Computed values

tellurium trioxide (TeO₃) [P6₃22]
functional: r2SCAN meta-GGA
lattice constant a: 4.769 angstrom
lattice parameter c: 4.450 angstrom